Computed values

Compound & Space group & Case & Functional & Remark & Result \\
\hline
B19 VPt (001) & - & 9.5 Å film & rev-vdW-DF2 & - & density of states within about 0.2 eV of the Fermi level 1.306 states/eV per atom \\
trigonal Rb$_2$LiCrI$_6$ (10$\bar{1}$0) & P$\bar{3}$m1 & 20.5 Å film & PBEsol+DMFT & - & largest lasting moment of a d shell in the paramagnet 3.377 μB; largest instantaneous moment of a d shell 3.556 μB \\
trigonal Hf$_2$Ti$_3$Nb$_3$C$_4$ & P3m1 & P dopant on a C site (site 3 of 4), 1 in 16 & MS-PBEl & doubtful: it includes the strain energy of another functional's geometry & substitution energy 1.21 eV \\
monoclinic Zr$_2$NiCu (001) & P2$_1$/m & 17.8 Å film & r2SCAN & - & calculated band gap 0.00 eV \\
orthorhombic La$_3$Al$_2$Sn$_2$ & Immm & - & HSEsol & - & calculated band gap 0.00 eV \\
monoclinic Al$_3$TeSe$_3$ & Pm & - & r2SCAN+D3(BJ) & doubtful: it includes the strain energy of another functional's geometry & energy of mixing from Al3Se4 and Al3Te4 in the R-3m structure 21.55 meV/atom \\
tetragonal Sr$_2$Pd$_4$As$_3$ & I$\bar{4}$m2 & - & PBEsol & doubtful & density of states within about 0.2 eV of the Fermi level 0.511 states/eV per atom \\
La3Pt4Ge2 & C2/m & neutral La vacancy (site 2 of 2), 27-atom cell & PBEsol & - & density of states within about 0.4 eV of the Fermi level 0.679 states/eV per atom \\
tetragonal MgZnS$_2$ & P$\bar{4}$m2 & neutral interstitial He atom, under +1.5% of biaxial strain in the (001) plane, 32-atom cell, from the pure elements & optB86b-vdW & doubtful: it includes the strain energy of another functional's geometry & formation energy 0.69 eV \\
monoclinic Ga$_3$AlP$_2$Sb$_2$ & Pm & neutral P on the Sb site (next to 4 Ga), 32-atom cell, from the pure elements & HSE06 & doubtful: it includes the strain energy of another functional's geometry & formation energy -0.57 eV \\
tetragonal Zr$_2$Ir$_3$PtSi$_4$ & P$\bar{4}$m2 & neutral Zr monovacancy, 30-atom cell, from the pure elements & PET-OMat-S (machine-learned potential) & - & formation energy 3.44 eV \\
monoclinic Na$_4$MgSi$_2$Se$_6$ & C2 & neutral interstitial Cu atom, 26-atom cell & r2SCAN & - & largest shift of a host atom 0.384 Å \\
monoclinic FeIr$_5$ (010) & Cm & 5.4 Å film & r2SCAN & - & net magnetic moment 0.77 μB per atom \\
trigonal PtSeTe & P$\bar{3}$m1 & neutral Pt monovacancy (next to 6 Te), 36-atom cell, from the pure elements & HSE06+D3(BJ) & doubtful: it includes the strain energy of another functional's geometry & formation energy 3.30 eV \\
SrPtO3 & R-3 & (11-20) surface, 11.1 Å film & MS1 & doubtful: it includes the strain energy of another functional's geometry & surface energy 0.94 J/m² \\
tetragonal Sn$_4$PSe$_3$ (100) & I4/mmm & 5.8 Å film & PBEsol & - & work function 4.37 eV \\
cubic MgTaRu$_2$ (110) & Fm$\bar{3}$m & 4.4 Å film & r2SCAN & - & surface energy 2.34 J/m² \\
monoclinic CaZnP (110) & C2/m & 14.9 Å film & r2SCAN & - & surface energy 1.16 J/m² \\
Fe2Au4Pd3 & C2/m & - & r2SCAN & - & formation energy -0.08 eV per atom \\
monoclinic PtPdSe$_4$ & C2/m & - & TPSS & - & density of states within about 0.4 eV of the Fermi level 0.243 states/eV per atom \\
monoclinic Ni$_3$Au$_2$CuSn$_2$ & Pm & neutral Au monovacancy (next to 2 Au, 6 Ni and 4 Sn), 32-atom cell & PBEsol & - & density of states within about 0.4 eV of the Fermi level 0.593 states/eV per atom \\
tetragonal TaPt$_6$Ga & P4/mmm & neutral Pt monovacancy (next to 4 Ga and 8 Pt), 32-atom cell & HSE06 & - & density of states within about 0.4 eV of the Fermi level 0.184 states/eV per atom \\
rhombohedral Hf$_3$ZrC$_2$N$_2$ & R3m & - & r2SCAN & - & density of states within about 0.4 eV of the Fermi level 0.220 states/eV per atom \\
Ca2AgAuAs2 & P-6m2 & (11-20) surface, 8.8 Å film & MS0 & - & calculated smallest direct gap 0.586 eV \\